Simulation summary

At the MACE-MPA-0 (machine-learned potential) level, MgAs₂ in I4₁22 shows a modulus of rigidity (Hill average) of 9.50 GPa, a VRH-averaged elastic modulus E of 26.41 GPa, a C11 of 41.70 GPa, a C12 of 38.67 GPa, a C13 of 34.13 GPa and a C33 of 67.59 GPa.
At the EAM (force field) level, TaTiW₂ in P4/mmm (1 + 1 superlattice) shows a modulus of rigidity (Hill average) of 100.8 GPa, a VRH-averaged elastic modulus E of 262.1 GPa, a Voigt-Reuss-Hill Poisson ratio ν_VRH of 0.300, a vL (polycrystal) of 4.876 km s⁻¹, a polycrystalline transverse sound velocity of 2.606 km s⁻¹ and a Debye temperature derived from elastic moduli of 339.1 K.
At the optPBE-vdW level, AgGaSeS in Pmm2 (1 + 1 superlattice) shows a modulus of rigidity (Hill average) of 17.00 GPa, a VRH-averaged elastic modulus E of 46.12 GPa, a max. Γ phonon freq. (computed cell) of 306.8 cm-1, a Voigt-Reuss-Hill Poisson ratio ν_VRH of 0.356, a vL (polycrystal) of 3.919 km s⁻¹ and a polycrystalline transverse sound velocity of 1.851 km s⁻¹.
According to PET-OMAD-S (machine-learned potential), Zr₄RhAg in Cmmm has a modulus of rigidity (Hill average) of 44.08 GPa, a VRH-averaged elastic modulus E of 118.1 GPa, a max. Γ phonon freq. (computed cell) of 222.0 cm-1, a Voigt-Reuss-Hill Poisson ratio ν_VRH of 0.340, a vL (polycrystal) of 4.716 km s⁻¹ and a polycrystalline transverse sound velocity of 2.323 km s⁻¹.
At the GGA-PBEsol level, RbKO₂ in Aem2 (1 + 1 superlattice) shows a modulus of rigidity (Hill average) of 14.56 GPa, a VRH-averaged elastic modulus E of 38.22 GPa, a max. Γ phonon freq. (computed cell) of 848.4 cm-1, a median ħω of optical transitions of 9.361 eV, a Voigt-Reuss-Hill Poisson ratio ν_VRH of 0.313 and a vL (polycrystal) of 4.063 km s⁻¹.
According to MACE-MPA-0 (machine-learned potential), Rh₂Ag in P-3m1 has a modulus of rigidity (Hill average) of 67.64 GPa, a VRH-averaged elastic modulus E of 178.9 GPa, a C11 of 299.2 GPa, a C12 of 123.5 GPa, a C13 of 97.68 GPa and a C33 of 281.3 GPa.
At the MACE-MPA-0 (machine-learned potential) level, BaMg2Pt in Cmcm shows a modulus of rigidity (Hill average) of 23.13 GPa, a VRH-averaged elastic modulus E of 57.40 GPa, a Voigt-Reuss-Hill Poisson ratio ν_VRH of 0.241, a vL (polycrystal) of 3.415 km s⁻¹, a polycrystalline transverse sound velocity of 1.996 km s⁻¹ and a Debye temperature derived from elastic moduli of 219.0 K.
At the PET-MAD-S 1.6 (machine-learned potential) level, Sc₄BC in Imma (1 + 1 superlattice) shows a modulus of rigidity (Hill average) of 39.26 GPa, a VRH-averaged elastic modulus E of 95.10 GPa, a max. Γ phonon freq. (computed cell) of 513.1 cm-1, a Voigt-Reuss-Hill Poisson ratio ν_VRH of 0.211, a vL (polycrystal) of 6.021 km s⁻¹ and a polycrystalline transverse sound velocity of 3.644 km s⁻¹.
At the rigid-ion Morse (force field) level, Sr₂SiGeO₆ in Pmma (2 + 2 superlattice) shows a modulus of rigidity (Hill average) of 99.50 GPa, a VRH-averaged elastic modulus E of 257.3 GPa, a Voigt-Reuss-Hill Poisson ratio ν_VRH of 0.293, a vL (polycrystal) of 7.721 km s⁻¹, a polycrystalline transverse sound velocity of 4.178 km s⁻¹ and a Debye temperature derived from elastic moduli of 627.3 K.
According to SevenNet-0 (machine-learned potential), Cr3Au in Pm-3n has a modulus of rigidity (Hill average) of 33.40 GPa, a VRH-averaged elastic modulus E of 94.44 GPa, a C11 of 265.6 GPa, a C12 of 141.7 GPa, a C44 of 21.51 GPa and a max. Γ phonon freq. (computed cell) of 231.4 cm-1.
According to EAM (force field), ZrTaCo in Fmmm has a modulus of rigidity (Hill average) of 52.65 GPa, a VRH-averaged elastic modulus E of 142.0 GPa, a Voigt-Reuss-Hill Poisson ratio ν_VRH of 0.349, a vL (polycrystal) of 4.573 km s⁻¹, a polycrystalline transverse sound velocity of 2.204 km s⁻¹ and a Debye temperature derived from elastic moduli of 287.4 K.
According to PET-OMat-S (machine-learned potential), NbAlCo₄ in F-43m (1 + 1 superlattice) has a modulus of rigidity (Hill average) of 71.06 GPa, a VRH-averaged elastic modulus E of 191.1 GPa, a max. Γ phonon freq. (computed cell) of 386.1 cm-1, a Voigt-Reuss-Hill Poisson ratio ν_VRH of 0.345, a vL (polycrystal) of 6.091 km s⁻¹ and a polycrystalline transverse sound velocity of 2.966 km s⁻¹.